According to LDA, a rutile cell of 16 TiO2 formula units with 1 Ti replaced with In and 1 Li inserted interstitially (lowest arrangement found, stress-free, space group P1, the ideal rutile cell's axes a ≤ b) (remark: the same calculation in r2SCAN+rVV10 missed its lab check; the rutile cell can't hold a distortion that may lower it; undoped rutile TiO2 comes out much too soft) has a soft-mode frequency along the a axis of 165 cm^-1, a soft-mode frequency along the b axis of 67 cm^-1, an ω_soft (E ∥ c) of 101 cm^-1, a Δε_soft/ε_ion along a of 0.20, a relative contribution of the soft mode to the lattice dielectric constant along b of 0.15 and a soft-mode dielectric strength normalised to the sum over all polar phonons (E ∥ c) of 0.12.

According to r2SCAN+rVV10, rutile TiO2 with 3 Sb for Ti and 1 Li for Ti in 16 formula units (lowest arrangement found, stress-free, space group C2, the ideal rutile cell's axes a ≤ b) (remark: this method missed its lab check; the rutile cell can't hold a distortion that may lower it; undoped rutile TiO2 comes out much too soft) has a soft-mode frequency along the a axis of 56 cm^-1, a soft-mode frequency along the b axis of 56 cm^-1, an ω_soft (E ∥ c) of 115 cm^-1, a Δε_soft/ε_ion along a of 0.52, a relative contribution of the soft mode to the lattice dielectric constant along b of 0.58 and a soft-mode dielectric strength normalised to the sum over all polar phonons (E ∥ c) of 0.43.

According to r2SCAN+rVV10, a perovskite SrZrO3 supercell of 8 formula units with 1 Zr replaced by Mg and 1 O removed (lowest arrangement found, stress-free, space group P1, pseudocubic axes a ≤ b ≤ c) (remark: this method missed its lab check) has a soft-mode frequency along the a axis of 125 cm^-1, a soft-mode frequency along the b axis of 211 cm^-1, an ω_soft (E ∥ c) of 222 cm^-1, a Δε_soft/ε_ion along a of 0.10, a relative contribution of the soft mode to the lattice dielectric constant along b of 0.10 and a soft-mode dielectric strength normalised to the sum over all polar phonons (E ∥ c) of 0.17.

At the r2SCAN+rVV10 level, anatase TiO2 with 1 C for Ti in 16 formula units (stress-free, space group P1, the ideal anatase cell's axes a ≤ b) (remark: this method missed its lab check; the cell is polar, so this may be a frozen ferroelectric's response) shows a soft-mode frequency along the a axis of 268 cm^-1, a soft-mode frequency along the b axis of 250 cm^-1, an ω_soft (E ∥ c) of 328 cm^-1, a Δε_soft/ε_ion along a of 0.26, a relative contribution of the soft mode to the lattice dielectric constant along b of 0.11 and a soft-mode dielectric strength normalised to the sum over all polar phonons (E ∥ c) of 0.16.

According to r2SCAN+rVV10, perovskite SrTiO3 with 2 Bi for Sr and 2 Sc for Ti in 8 formula units (one quasi-random cell, stress-free, space group Cc, pseudocubic axes a ≤ b ≤ c) (remark: this method missed its lab check; the cell is polar, so this may be a frozen ferroelectric's response; omits the quantum motion that keeps real SrTiO3 non-polar) has a soft-mode frequency along the a axis of 38 cm^-1, a soft-mode frequency along the b axis of 279 cm^-1, an ω_soft (E ∥ c) of 279 cm^-1, a Δε_soft/ε_ion along a of 0.26, a relative contribution of the soft mode to the lattice dielectric constant along b of 0.12 and a soft-mode dielectric strength normalised to the sum over all polar phonons (E ∥ c) of 0.12.

At the r2SCAN+rVV10 level, Zr-alloyed PbTiO3 perovskite with 2 Zr on the Ti sublattice per 8 formula units (one quasi-random cell, stress-free, space group P4mm, pseudocubic axes a ≤ b ≤ c) (remark: this method missed its lab check; functionals give different forms of the perovskite cell; the cell is polar, so this may be a frozen ferroelectric's response) shows a soft-mode frequency along the a axis of 71 cm^-1, a soft-mode frequency along the b axis of 71 cm^-1, an ω_soft (E ∥ c) of 148 cm^-1, a Δε_soft/ε_ion along a of 0.22, a relative contribution of the soft mode to the lattice dielectric constant along b of 0.22 and a soft-mode dielectric strength normalised to the sum over all polar phonons (E ∥ c) of 0.17.

At the LDA level, oxygen-deficient In-doped rutile TiO2 (2 Ti-site In and 1 O vacancy in 24 f.u.) (lowest arrangement found, stress-free, space group P1, the ideal rutile cell's axes a ≤ b) (remark: the same calculation in r2SCAN+rVV10 missed its lab check; the rutile cell can't hold a distortion that may lower it; the cell is polar, so this may be a frozen ferroelectric's response; undoped rutile TiO2 comes out much too soft) shows a soft-mode frequency along the a axis of 35 cm^-1, a soft-mode frequency along the b axis of 35 cm^-1, an ω_soft (E ∥ c) of 70 cm^-1, a Δε_soft/ε_ion along a of 0.52, a relative contribution of the soft mode to the lattice dielectric constant along b of 0.56 and a soft-mode dielectric strength normalised to the sum over all polar phonons (E ∥ c) of 0.10.

According to r2SCAN+rVV10, Mg-doped rock-salt CaO (1 Mg replacing Ca in 16 formula units) (stress-free, space group Im-3m, pseudocubic axes a ≤ b ≤ c) (remark: this method missed its lab check) has a soft-mode frequency along the a axis of 156 cm^-1, a soft-mode frequency along the b axis of 156 cm^-1, an ω_soft (E ∥ c) of 156 cm^-1, a Δε_soft/ε_ion along a of 0.11, a relative contribution of the soft mode to the lattice dielectric constant along b of 0.11 and a soft-mode dielectric strength normalised to the sum over all polar phonons (E ∥ c) of 0.11.

At the LDA level, anatase-type TiO2 with Ti-site co-doping by 1 Mg and 2 Sb per 16 formula units (lowest arrangement found, stress-free, space group C2, the ideal anatase cell's axes a ≤ b) (remark: the same calculation in r2SCAN+rVV10 missed its lab check) shows a soft-mode frequency along the a axis of 256 cm^-1, a soft-mode frequency along the b axis of 256 cm^-1, an ω_soft (E ∥ c) of 327 cm^-1, a Δε_soft/ε_ion along a of 0.18, a relative contribution of the soft mode to the lattice dielectric constant along b of 0.18 and a soft-mode dielectric strength normalised to the sum over all polar phonons (E ∥ c) of 0.20.

At the r2SCAN+rVV10 level, NaTaO3 perovskite ((111) film at 0% biaxial strain, space group P21/c, pseudocubic axes a ≤ b ≤ c) (remark: this method missed its lab check; functionals give different space groups; its force constants are noisier than usual; r2SCAN+rVV10 missed a lab check of how strain shifts anatase's soft mode; the soft mode is very sensitive to the pseudopotentials) shows a soft-mode frequency along the a axis of 101 cm^-1, a soft-mode frequency along the b axis of 101 cm^-1, an ω_soft (E ∥ c) of 64 cm^-1, a Δε_soft/ε_ion along a of 0.68, a relative contribution of the soft mode to the lattice dielectric constant along b of 0.68 and a soft-mode dielectric strength normalised to the sum over all polar phonons (E ∥ c) of 0.15.

According to r2SCAN+rVV10, Ca-doped rock-salt BaO (4 Ca replacing Ba in 16 formula units) (one quasi-random cell, stress-free, space group P1, pseudocubic axes a ≤ b ≤ c) (remark: this method missed its lab check; the cell is polar, so this may be a frozen ferroelectric's response) has a soft-mode frequency along the a axis of 49 cm^-1, a soft-mode frequency along the b axis of 62 cm^-1, an ω_soft (E ∥ c) of 125 cm^-1, a Δε_soft/ε_ion along a of 0.21, a relative contribution of the soft mode to the lattice dielectric constant along b of 0.14 and a soft-mode dielectric strength normalised to the sum over all polar phonons (E ∥ c) of 0.31.

At the LDA level, perovskite CaTiO3 with 1 Bi for Ca and 1 K for Ca in 8 formula units (lowest arrangement found, stress-free, space group Pm, pseudocubic axes a ≤ b ≤ c) (remark: the same calculation in r2SCAN+rVV10 missed its lab check; the perovskite cell's tilts and polarity may come from its cation order; functionals give different space groups; the cell is polar, so this may be a frozen ferroelectric's response) shows a soft-mode frequency along the a axis of 45 cm^-1, a soft-mode frequency along the b axis of 59 cm^-1, an ω_soft (E ∥ c) of 59 cm^-1, a Δε_soft/ε_ion along a of 0.31, a relative contribution of the soft mode to the lattice dielectric constant along b of 0.70 and a soft-mode dielectric strength normalised to the sum over all polar phonons (E ∥ c) of 0.11.